1. CaRuO4 (space group I41/amd), Na substituting for Ca, 1 in 6: r²SCAN lattice constant a 7.365 Å, lattice constant c 6.518 Å, mean distance from the doped site to its 8 nearest neighbours 2.514 Å, change in volume per atom 0.133 %
2. thallium chromium fluoride (TlCrF$_{6}$) (space group R-3): TASK largest spin moment on one atom 2.999 μB
3. Y$_{6}$C$_{2}$N (space group C2/m), neutral C antisite on the N site (CN), 36-atom host supercell, chemical potentials taken from the elemental phases: GGA-PBEsol formation energy 2.63 eV
4. lead fluoride (PbF$_{3}$), slab model of the (001) surface, slab thickness of about 9 Å: HSE06 ionization energy 9.09 eV
5. MgGa2Se2Te2 (space group P1): r²SCAN lattice constant a 5.957 Å, lattice constant b 6.029 Å, lattice constant c 6.982 Å, density 4.707 g/cm³, mean distance to the nearest neighbour 2.511 Å, mean distance from Se to its 3 nearest neighbours 2.489 Å
6. gadolinium tin oxide (GdSnO) (space group P4/nmm), N replacing O (NO), sublattice concentration 1/8: PBEsol+D3(BJ)+U+SOC density of states within about 0.4 eV of the Fermi level 0.278 states/eV per atom, net spin moment of the cell 55.66 μB, largest spin moment on one atom 6.817 μB, largest orbital moment on one atom, in size 0.008 μB
7. HfZr2Rh3 (space group Immm): GGA-PBEsol elastic Debye temperature 310.2 K
8. In3GaAl2P6 (space group Pm), neutral Al vacancy (site 2 of 2), 24-atom cell, from the pure elements: r²SCAN formation energy 5.30 eV
9. titanium aluminum nitride (Ti$_{2}$AlN) (space group P6$_{3}$/mmc), Na replacing Ti (NaTi), sublattice concentration 1/16: OFR2 density of states within about 0.4 eV of the Fermi level 0.433 states/eV per atom
10. TiPd2Au4 (space group C2/m), (100) surface, 9.0 Å film: r²SCAN mean distance to the nearest neighbour 2.749 Å, distance between the film's outermost nuclei 8.231 Å, shortest distance between two atoms 2.700 Å
11. Y$_{3}$Zn$_{4}$Ga$_{4}$ intermetallic (space group C2/m): SOGGA density of states within about 0.4 eV of the Fermi level 0.284 states/eV per atom
12. gallium aluminum oxide (Ga$_{2}$Al$_{3}$O$_{8}$) (space group C2/m), (110) surface plane, t$_{film}$ = 14.5 Å: r²SCAN surface energy 1.90 J/m²